Calculated properties

ordered Mg0.75Zn0.25O (No. 156), (11-20)-oriented surface, 6.4-Å-thick slab | TPSS (remark: doubtful: it includes the strain energy of another functional's geometry) | γ_surf: 1.28 J m⁻²
GaCuSSe (No. 9), (010)-oriented surface, 15.4-Å-thick slab | LDA (remark: doubtful: it includes the strain energy of another functional's geometry) | γ_surf: 0.60 J m⁻²
beta-lanthanum metal, (001)-oriented surface, 5.1-Å-thick slab | CHGNet 0.3.0 (machine-learned potential) | γ_surf: 0.52 J m⁻²
TiIrSi2 (Pmc21), (010) surface, 4.7 Å film | PBE | γ_surf: 1.44 J m⁻²